Simulation summary

1. InLa4SeTe2 in P2/m: r2SCAN+rVV10 unscreened Drude plasma frequency ħω_p 2.77 eV, unscreened plasma energy (minimum over polarisation directions) 2.56 eV, position of the lowest plasmon resonance 10.82 eV, solar-weighted absorptance of an optically thick sample 59 %, visible transmittance T_vis at a film thickness of 10 nm 53 %, energy width ΔE of the hyperbolic window 0.00 eV